Relaxed structures from a DFT study of the recoil ejection of GeBr2 from the surface of initially bare Ge(100), with buckled dimers (p(2×2)), then modified (added Br: 12.5 per nm²)

They can include metastable forms, forms that only their symmetry keeps from distorting, and reference structures, such as a clean host or a free molecule. Many lattices were held, and may come from another functional. Learned potentials proposed many of the starting structures, and made any amorphous part.

A slab (16 Br, 56 Ge and 16 H atoms), relaxed in r2SCAN with the first 32 atoms held:
88
Lattice="11.3135 0 0 0 11.3135 0 0 0 27.4" pbc="T T F"
H 3.683 0.842 2.007
H 9.322 0.855 2
H 4.815 1.974 2.007
H 10.459 1.992 2
H 0.855 3.665 2
H 6.498 3.683 2.007
H 1.992 4.802 2
H 7.63 4.815 2.007
H 3.665 6.511 2
H 9.34 6.498 2.007
H 4.802 7.649 2
H 10.472 7.63 2.007
H 0.842 9.34 2.007
H 6.511 9.322 2
H 1.974 10.472 2.007
H 7.649 10.459 2
Ge 2.828 0 2.938
Ge 8.485 0 2.938
Ge 0 2.828 2.938
Ge 5.657 2.828 2.938
Ge 2.828 5.657 2.938
Ge 8.485 5.657 2.938
Ge 0 8.485 2.938
Ge 5.657 8.485 2.938
Ge 1.414 1.414 4.353
Ge 7.071 1.414 4.353
Ge 4.243 4.243 4.353
Ge 9.899 4.243 4.353
Ge 1.414 7.071 4.353
Ge 7.071 7.071 4.353
Ge 4.243 9.899 4.353
Ge 9.899 9.899 4.353
Ge 2.787 2.875 5.693
Ge 8.443 8.531 5.693
Ge 11.297 0.006 5.807
Ge 8.514 2.791 5.779
Ge 0.017 5.65 5.766
Ge 5.64 5.663 5.807
Ge 2.858 8.448 5.779
Ge 5.673 11.307 5.766
Ge 4.194 1.475 7.026
Ge 9.85 7.132 7.026
Ge 1.452 4.226 7.213
Ge 7.087 4.206 7.157
Ge 1.43 9.863 7.157
Ge 7.108 9.883 7.213
Ge 9.886 1.402 7.313
Ge 4.229 7.059 7.314
Ge 2.864 0.038 8.449
Ge 8.52 5.694 8.45
Ge 5.638 2.762 8.504
Ge 11.294 8.419 8.504
Ge 0.086 2.79 8.696
Ge 5.743 8.446 8.696
Ge 2.886 5.542 8.777
Ge 8.543 11.199 8.776
Ge 10.377 4.777 9.721
Ge 4.721 10.434 9.721
Ge 6.522 0.889 9.793
Ge 0.865 6.545 9.793
Ge 1.571 1.345 10.045
Ge 7.227 7.002 10.045
Ge 4.402 4.08 10.157
Ge 10.059 9.737 10.157
Ge 5.786 5.635 11.486
Ge 0.129 11.293 11.485
Ge 2.969 2.671 11.593
Ge 8.625 8.328 11.593
Br 9.687 1.477 11.835
Br 9.248 4.718 11.798
Br 4.03 7.133 11.837
Br 3.589 10.376 11.797
Br 6.417 1.902 11.909
Br 0.761 7.557 11.91
Br 1.306 4.169 12.319
Br 6.963 9.829 12.318
Ge 1.046 0.081 13.842
Ge 6.704 5.737 13.843
Ge 3.046 1.626 13.906
Ge 8.702 7.284 13.906
Br 7.291 3.716 14.798
Br 1.632 9.374 14.8
Br 4.816 0.478 14.85
Br 10.471 6.138 14.853
Br 10.784 0.979 15.267
Br 5.128 6.627 15.271
Br 2.72 3.297 15.471
Br 8.374 8.954 15.472
